First-principles data

r²SCAN with HSE06 band edges gives a boron interstitial in BN$_{3}$Sr$_{3}$ (space group P4/mmm) (remark: further charges may be stable) a (3+/2+) charge transition level above the VBM of 1.22 eV, a (3+/2+) charge transition level below the CBM of 0.11 eV, a (2+/+) charge transition level above the VBM of 1.28 eV, a (2+/+) charge transition level below the CBM of 0.05 eV, a (+/0) charge transition level above the VBM of 1.31 eV and a (+/0) charge transition level below the CBM of 0.01 eV.
r²SCAN with HSE06 band edges gives vanadium incorporated on the zirconium sublattice in Ag$_{2}$F$_{2}$O$_{6}$Se$_{2}$Zr (space group Cmce) a (+/0) charge transition level above the VBM of 0.76 eV, a (+/0) charge transition level below the CBM of 3.00 eV, a (0/-) charge transition level above the VBM of 1.57 eV and a (0/-) charge transition level below the CBM of 2.18 eV.
HSE06 hybrid DFT gives Li on Zn's site in Cu2ZnIn2S5 (space group Cm) a (0/-) charge transition level above the VBM of 0.06 eV and a (0/-) charge transition level below the CBM of 1.10 eV.
HSE06 hybrid DFT gives antimony incorporated on the tin sublattice in Cu$_{6}$S$_{8}$Se$_{4}$Sn$_{3}$Zn$_{3}$ (space group Cm) (at (0.0, 0, 0.51), Wyckoff 2a) a (+/0) charge transition level above the VBM of 0.45 eV and a (+/0) charge transition level below the CBM of 0.47 eV.
r²SCAN with HSE06 band edges predicts that N on O's site in cubic Sc2O3 (space group Ia-3) (remark: further charges may be stable) has a (3+/2+) charge transition level above the VBM of 1.10 eV.
r²SCAN with HSE06 band edges gives a nitrogen interstitial in CHf$_{2}$N$_{4}$ (space group P$\bar{3}$m1) (remark: further charges may be stable) a (3+/2+) charge transition level above the VBM of 0.79 eV.
HSE06 hybrid DFT predicts that a beryllium-on-tin antisite defect in chalcopyrite As$_{2}$BeSn (space group I$\bar{4}$2d) (remark: further charges may be stable) has a (0/-) charge transition level above the VBM of 0.03 eV, a (0/-) charge transition level below the CBM of 1.31 eV, a (-/2-) charge transition level above the VBM of 0.12 eV and a (-/2-) charge transition level below the CBM of 1.21 eV.
DD-RSH-CAM predicts that oxygen incorporated on the antimony sublattice in Al$_{2}$BiSb (space group I$\bar{4}$2d) has a (+/-) charge transition level above the VBM of 0.48 eV and a (+/-) charge transition level below the CBM of 0.86 eV.
r²SCAN with HSE06 band edges gives a nitrogen interstitial in orthorhombic GeMgN$_{2}$ (space group Pna2$_{1}$) a (3+/2+) charge transition level above the VBM of 0.12 eV.
HSE06 hybrid DFT predicts that Se on In's site in BiInSe3 (space group R3m) (remark: further charges may be stable) has a (+/-) charge transition level above the VBM of 0.62 eV and a (+/-) charge transition level below the CBM of 0.60 eV.
HSE06 hybrid DFT predicts that cobalt incorporated on the titanium sublattice in pseudobrookite-type Al$_{2}$O$_{5}$Ti (remark: further charges may be stable) has a (3+/0) charge transition level above the VBM of 0.68 eV and a (3+/0) charge transition level below the CBM of 4.07 eV.
r²SCAN with HSE06 band edges predicts that a tungsten-on-yttrium antisite defect in orthorhombic O$_{12}$W$_{3}$Y$_{2}$ (remark: further charges may be stable) has a (3+/2+) charge transition level above the VBM of 2.04 eV, a (3+/2+) charge transition level below the CBM of 4.11 eV, a (2+/+) charge transition level above the VBM of 3.04 eV, a (2+/+) charge transition level below the CBM of 3.12 eV, a (+/0) charge transition level above the VBM of 3.95 eV and a (+/0) charge transition level below the CBM of 2.20 eV.
HSE06 hybrid DFT predicts that Sb on Ge's site in Cu2MgGeTe4 (space group I-42m) has a (+/0) charge transition level above the VBM of 0.46 eV and a (+/0) charge transition level below the CBM of 0.42 eV.
r²SCAN with HSE06 band edges gives a sulfur-on-oxygen antisite defect in Bi$_{2}$O$_{2}$S$_{3}$Sr$_{2}$ (space group C2/m) (remark: further charges may be stable) a (2+/0) charge transition level above the VBM of 0.39 eV.
HSE06 hybrid DFT gives an oxygen vacancy in CaO$_{8}$V$_{2}$Zr (space group I$\bar{4}$m2) (lattice site 8i, frac. coords [0.32, 0, 0.06]) (remark: further charges may be stable) a (+/0) charge transition level above the VBM of 3.47 eV and a (+/0) charge transition level below the CBM of 0.51 eV.
DD-RSH-CAM gives a hydrogen interstitial defect in half-Heusler GaPtTa a (+/-) charge transition level above the VBM of 0.79 eV and a (+/-) charge transition level below the CBM of 0.46 eV.
HSE06 hybrid DFT gives an aluminum interstitial in AlGaN$_{2}$ (space group P3m1) a (3+/+) charge transition level above the VBM of 2.52 eV and a (3+/+) charge transition level below the CBM of 1.69 eV.
HSE06 hybrid DFT gives an indium vacancy in AlIn$_{3}$P$_{4}$ (space group P$\bar{4}$3m) a (+/2-) charge transition level above the VBM of 1.26 eV, a (+/2-) charge transition level below the CBM of 0.75 eV, a (2-/3-) charge transition level above the VBM of 1.28 eV and a (2-/3-) charge transition level below the CBM of 0.73 eV.
HSE06 hybrid DFT predicts that a titanium interstitial defect in Ge has a (2+/+) charge transition level above the VBM of 0.19 eV and a (2+/+) charge transition level below the CBM of 0.57 eV.
DD-RSH-CAM gives vanadium incorporated on the tin sublattice in stannite Ag$_{2}$CdS$_{4}$Sn a (0/-) charge transition level above the VBM of 0.69 eV.
HSE06 hybrid DFT gives I on Te's site in SbSiTe3 (space group R-3) (remark: further charges may be stable) a (+/-) charge transition level above the VBM of 0.82 eV and a (+/-) charge transition level below the CBM of 0.10 eV.
HSE06 hybrid DFT predicts that a selenium vacancy in PbSe (space group Cmcm) (remark: further charges may be stable) has a (2+/0) charge transition level above the VBM of 0.93 eV and a (2+/0) charge transition level below the CBM of 0.40 eV.
r²SCAN with HSE06 band edges gives a magnesium interstitial in BeMgSe$_{2}$ (space group I$\bar{4}$2d) (remark: further charges may be stable) a (2+/0) charge transition level above the VBM of 2.41 eV and a (2+/0) charge transition level below the CBM of 1.23 eV.
HSE06 hybrid DFT gives a bismuth vacancy in BiO$_{6}$ScSr$_{2}$ (space group P2$_{1}$/c) a (3+/2+) charge transition level above the VBM of 1.42 eV and a (3+/2+) charge transition level below the CBM of 2.28 eV.
HSE06 hybrid DFT gives a tantalum vacancy in InO$_{6}$Sr$_{2}$Ta (space group P2$_{1}$/c) a (3+/2+) charge transition level above the VBM of 1.13 eV and a (3+/2+) charge transition level below the CBM of 4.71 eV.
r²SCAN with HSE06 band edges predicts that Fe on Al's site in Ca3AlN3 (space group P21/c) (remark: further charges may be stable) has a (3+/2+) charge transition level above the VBM of 0.56 eV.
HSE06 hybrid DFT predicts that magnesium incorporated on the copper sublattice in chalcopyrite BCuSe$_{2}$ has a (+/-) charge transition level above the VBM of 1.90 eV and a (+/-) charge transition level below the CBM of 0.49 eV.
PBE0 gives silicon incorporated on the zirconium sublattice complexed with germanium incorporated on the zirconium sublattice in monoclinic O$_{2}$Zr (remark: some electrons of Ge_Zr–Si_Zr(-4) may be the host's own; a level of Ge_Zr–Si_Zr may be missing) a (2-/4-) charge transition level above the VBM of 5.67 eV.
HSE06 hybrid DFT gives interstitial H in Sb2Se3 (space group C2/m) a (+/-) charge transition level above the VBM of 0.65 eV and a (+/-) charge transition level below the CBM of 0.18 eV.
r²SCAN with HSE06 band edges gives interstitial O in Sr2Zr3O8 (space group C2/m) (remark: further charges may be stable) a (3+/2+) charge transition level above the VBM of 0.46 eV.
r²SCAN with HSE06 band edges gives tungsten incorporated on the niobium sublattice in ilmenite LiNbO$_{3}$ (remark: further charges may be stable) a (+/-) charge transition level above the VBM of 4.50 eV, a (+/-) charge transition level below the CBM of 1.00 eV, a (-/3-) charge transition level above the VBM of 5.16 eV and a (-/3-) charge transition level below the CBM of 0.34 eV.
HSE06 hybrid DFT gives a hydrogen interstitial defect in P$_{2}$PtSi$_{3}$ (space group P1) a (+/-) charge transition level above the VBM of 0.90 eV and a (+/-) charge transition level below the CBM of 0.12 eV.